Calculated properties

MACE-MPA-0 (machine-learned potential) gives Ba4SbO6 in R-3c an enthalpy of formation of -2.40 eV per atom.

HSE06 predicts that Ge<sub>2</sub>TiTe<sub>4</sub> in C2/m, no. 12 (remark: doubtful: it includes the strain energy of another functional's geometry) has an enthalpy of formation of -0.28 eV per atom.

LDA gives the Sr-Ca-Au-In compound SrCaAu<sub>2</sub>In<sub>2</sub> in P-3m1, no. 164 (remark: doubtful: it includes the strain energy of another functional's geometry) an enthalpy of formation of -0.67 eV per atom.

WC gives Al3LuSc2O9 in P3m1 (remark: doubtful: it includes the strain energy of another functional's geometry) an enthalpy of formation of -3.09 eV per atom.

HSE06 predicts that SrBiFeZrO<sub>6</sub> in R3, no. 146 (remark: not the ground state) has an enthalpy of formation of -2.38 eV per atom.

rev-vdW-DF2 gives NbTaS<sub>2</sub>Se<sub>2</sub> in C2/m, no. 12 an enthalpy of formation of -1.00 eV per atom.

SevenNet-0 (machine-learned potential) predicts that CuPt-ordered In2AsSb in R3m has an enthalpy of formation of -0.16 eV per atom.

r2SCAN gives strontium tin nickel fluoride (SrSn<sub>2</sub>NiF<sub>8</sub>) in P2/m, no. 10 (remark: doubtful: it includes the strain energy of another functional's geometry) an enthalpy of formation of -2.69 eV per atom.

PBEsol+D3(BJ) predicts that InGa<sub>5</sub>AsSb<sub>5</sub> in P3m1, no. 156 (remark: doubtful: it includes the strain energy of another functional's geometry) has an enthalpy of formation of -0.08 eV per atom.

MACE-MPA-0 (machine-learned potential) gives the Ni-Cu-Al compound NiCu<sub>6</sub>Al in P4/mmm, no. 123 an enthalpy of formation of -0.09 eV per atom.

MACE-MPA-0 (machine-learned potential) predicts that cobalt vanadium sulfide (CoV<sub>2</sub>S<sub>6</sub>) in C2/m, no. 12 (remark: doubtful: it includes the strain energy of another functional's geometry) has an enthalpy of formation of -0.61 eV per atom.

rVV10 gives C<sub>2</sub>H<sub>9</sub>N<sub>4</sub>O<sub>4</sub>P in Cc, no. 9 an enthalpy of formation of -0.77 eV per atom.

SCAN+rVV10 gives CdGa4As4Se in Cm (remark: doubtful: it includes the strain energy of another functional's geometry) an enthalpy of formation of -0.40 eV per atom.

mBEEF predicts that yttrium gallium oxide (YGaO<sub>3</sub>) in Pm-3m, no. 221 has an enthalpy of formation of -2.72 eV per atom.

LDA predicts that the Ti-Co-Pd compound Ti<sub>2</sub>CoPd in P4/mmm, no. 123 (remark: doubtful: it includes the strain energy of another functional's geometry) has an enthalpy of formation of -0.50 eV per atom.

PBEsol gives hafnium vanadium molybdenum nitride (HfVMo<sub>2</sub>N<sub>4</sub>) in P3m1, no. 156 an enthalpy of formation of -0.97 eV per atom.